| crystal | case | theory | remark | log10 of the equilibrium fractional coverage by the intact molecule, ignoring reactions (250 °C) |
|---|---|---|---|---|
| OH-terminated amorphous SiO₂ (4.1 OH nm⁻²) | tetrakis(dimethylamido)molybdenum adsorbed on a full inhibitor layer of acetic acid (bound by AcOH + OH* → C2H3O2* + H2O; 3.4 per nm²), 1.45 nm² surface unit cell, gas-phase pressure of 10 Pa | transition-state theory on optB88-vdW//r2SCAN+rVV10 | not checked against measurements; one patch of a glass that a learned potential made; the slab has a lower form; with estimated vibrations | -9.1 |
| clean tungsten (110) surface | bis(diethylamino)silane adsorbed on a full inhibitor layer of aniline (bound by aniline → C6H6N* + ½ H2; 2.0 per nm²), 1.48 nm² surface unit cell, gas-phase pressure of 10 Pa | transition-state theory on rev-vdW-DF2//r2SCAN+rVV10 | not checked against measurements; with estimated vibrations | 0.0 |
| a-Si₃N₄ with 4.3 NH₂/nm² and 4.3 NH/nm² | dicarbonyl(methylcyclopentadienyl)(nitrosyl)molybdenum adsorbed on a full inhibitor layer of acetic acid (bound by AcOH + NH2* → C2H3O2* + NH3; 4.3 per nm²), 1.16 nm² surface unit cell, gas-phase pressure of 10 Pa | transition-state theory on HSE06-D3(BJ)//r2SCAN+rVV10 | not checked against measurements; one patch of a glass that a learned potential made; the slab has a lower form; with estimated vibrations | -6.4 |
| bare TiN(100) slab | methanesulfonic acid adsorbed, 1.16 nm² surface unit cell, gas-phase pressure of 10 Pa | transition-state theory on rev-vdW-DF2//r2SCAN+rVV10 | not checked against measurements | -5.8 |
| clean ruthenium (0001) surface | tricarbonyl(1,3-cyclohexadiene)ruthenium adsorbed on a full inhibitor layer of pyridine (bound by pyridine → pyridine*; 2.5 per nm²), 1.57 nm² surface unit cell, gas-phase pressure of 10 Pa | transition-state theory on rev-vdW-DF2//r2SCAN+rVV10 | not checked against measurements; it binds more strongly between the inhibitors; with estimated vibrations | -9.5 |
| OH-terminated amorphous Al₂O₃ (7.2 OH nm⁻²) | HfI4 adsorbed, 1.11 nm² surface unit cell, gas-phase pressure of 10 Pa | transition-state theory on r2SCAN+rVV10 | not checked against measurements; includes a surface proton's move; one patch of a glass that a learned potential made; the slab has a lower form | 0.0 |
| bare Cu(111) | tricarbonyl(trimethylenemethane)ruthenium adsorbed on a full inhibitor layer of pivalic acid (bound by tBuCOOH → C5H9O2* + ½ H2; 3.4 per nm²), less one molecule per cell,, 1.48 nm² cell, gas at 10 Pa | transition-state theory on rev-vdW-DF2//r2SCAN+rVV10 | not checked against measurements; the inhibitors move aside, over an unknown barrier; with estimated vibrations | -9.9 |